DFT results

- orthorhombic AlAs<sub>4</sub>Ga<sub>5</sub>Sb<sub>2</sub> in Pmm2, orthorhombic: MACE-MPA-0 (machine-learned potential) (remark: without LO-TO splitting) highest phonon wavenumber at q = 0 (without LO–TO splitting) 319 cm-1
- rhombohedral Ag<sub>3</sub>C<sub>6</sub>LiNa<sub>2</sub> in R32, rhombohedral, +0.75% axial strain in the [11-20] direction: DFT-LDA calculated energy band gap 2.0 eV
- monoclinic As<sub>4</sub>Rh<sub>4</sub>STe<sub>3</sub> in Cm, monoclinic: r²SCAN mean atomic volume 20 Å³ per atom
- orthorhombic B<sub>2</sub>CoNi in Amm2, orthorhombic, P = 12 GPa: BEEF-vdW DOS within ~0.2 eV of E<sub>F</sub> 0.501 states/eV per atom, Fermi velocity averaged over the Fermi surface 3.367 10⁵ m/s, Drude ħω_p (rms average over x, y and z) 4.901 eV, ⟨ρλ⟩ (orientational average) 8.048 10⁻¹⁶ Ω m²
- L12 Ir<sub>3</sub>Ti, +2% biaxial strain parallel to (111), zero out-of-plane strain: r²SCAN (remark: without LO-TO splitting) highest phonon wavenumber at q = 0 (without LO–TO splitting) 196 cm-1
- rhombohedral CoMoRu<sub>4</sub> in R3, rhombohedral, -0.8% biaxial strain parallel to (0001): r²SCAN DOS within ~0.2 eV of E<sub>F</sub> 1.172 states/eV per atom, energy difference ΔE with respect to the unstrained lattice 3.190 meV atom⁻¹, ⟨σ<sub>∥</sub>⟩ (tension positive) -4.939 GPa
- MgZnO2 in P4/mmm, +1.5% uniaxial strain along [110]: DFT-LDA energy difference ΔE with respect to the unstrained lattice 1.331 meV atom⁻¹, uniaxial stress (+ tensile, − compressive) 3.028 GPa
- cubic CaLaPb<sub>6</sub> in Fm-3m, cubic: PET-OMAD-S (machine-learned potential) Hill shear modulus 13.28 GPa, Hill-averaged Young's modulus 35.96 GPa, max. Γ phonon freq. (computed cell) 135.2 cm-1, ΔE<sub>mix</sub> vs. Pm-3m LaPb<sub>3</sub> and Pm-3m CaPb<sub>3</sub> -2.897 meV atom⁻¹, Poisson's ratio (Voigt–Reuss–Hill average) 0.353, longitudinal sound speed in the polycrystalline material 2.411 km s⁻¹